Be3Hg2ZnS6 (P3m1), (0001) biaxial strain, ε = -1.2%
functional: PET-OMat-S (machine-learned potential)
strain energy: 2.238 meV/atom
mean in-plane stress σ∥ (positive = tensile): -1.515 GPa

CaIrO3-type MgGeO3, (010) biaxial strain, ε = +2%
functional: rMS-RPBEl
strain energy: 7.350 meV/atom
mean in-plane stress σ∥ (positive = tensile): 7.290 GPa

InAlGa2TeSe3 (Cm), +1.6% biaxial strain in the (100) plane
functional: r2SCAN+D3(BJ)
strain energy: 4.200 meV/atom
mean in-plane stress σ∥ (positive = tensile): 1.489 GPa

Mg2H2O3 (P-3m1), [11-20] axis strained uniaxially by -2%
functional: rVV10
strain energy: 2.201 meV/atom
uniaxial normal stress (compression negative): -3.835 GPa

Ti2Sn3S7Se3 (P3m1), [11-20] axis strained uniaxially by +1.5%
functional: PET-OMAD-S+D3(BJ) (machine-learned potential)
strain energy: 1.669 meV/atom
uniaxial normal stress (compression negative): 1.707 GPa

TiCu3 (Pmmn), -0.5% uniaxial strain along [100]
functional: PET-OMAD-S (machine-learned potential)
strain energy: 0.237 meV/atom
uniaxial normal stress (compression negative): -1.193 GPa

inverse perovskite Ti3InN, [001] axis strained uniaxially by +3%
functional: DFT (PBEsol)
strain energy: 0.717 meV/atom
uniaxial normal stress (compression negative): 1.959 GPa

Ti4N3 (Cmmm), [010] axis strained uniaxially by -1.5%
functional: MACE-MPA-0 (machine-learned potential)
strain energy: 2.348 meV/atom
uniaxial normal stress (compression negative): -4.639 GPa